yttrium scandium indium nitride YSc2InN4 [I-4m2, No. 119], (100)-oriented surface, 4.6 Å thin film by PET-OMAD-S (machine-learned potential) → γ_surf 0.98 J/m2
rock-salt indium monotelluride (001) surface, 6.3 Å thin film by DFT-LDA (remark: doubtful: it includes the strain energy of another functional's geometry) → γ_surf 0.28 J/m2
Al2Ga3As2Sb3 (010) surface [Cm, No. 8], 4.2 Å thin film by MACE-MPA-0 (machine-learned potential) → γ_surf 0.44 J/m2
PbSnO2 [Imma], (110) surface, 7.9 Å film by PET-MAD-S 1.6 (machine-learned potential) → γ_surf 0.51 J/m2
baddeleyite-type hafnium oxide (010) surface, 7.8 Å thin film by GGA-PBEsol → γ_surf 2.74 J/m2
Pb3SSeTe [I4mm], (110) surface, 9.3 Å film by DFT-LDA (remark: doubtful: it includes the strain energy of another functional's geometry) → γ_surf 0.31 J/m2
Zr2Au intermetallic [I4/mmm, No. 139], (101)-oriented surface, 9.4 Å thin film by MACE-MPA-0 (machine-learned potential) → γ_surf 1.73 J/m2
TaSi3C4 (11-20) surface [P3m1, No. 156], 6.3 Å thin film by RPBE (remark: doubtful: it includes the strain energy of another functional's geometry) → γ_surf 2.06 J/m2